First-principles data

Task: estimate the r2SCAN ΔSCF on r2SCAN+rVV10 geometries result for an O atom (in C2HF3O2; bonded to H and C) of reacted CF3COOH (turned into C3H4F3O2 (with CH3 from the slab, on Si)) on α-cristobalite SiO2(101) with 2.4 OSiMe3 and 2.4 OH per nm² (coverage 0.61 per nm²) (remark: its lab check passed, but had no case like this; one of several forms of this termination; other products may be lower).
Answer: O 1s binding energy (referenced to the vacuum level of the adsorbate-free surface, calibrated to one measured line) 538.42 eV, XPS chemical shift of O 1s from the substrate component 1.15 eV, initial-state component of the O 1s binding energy shift with respect to the substrate line 0.58 eV and O 1s final-state shift vs. the substrate line 0.57 eV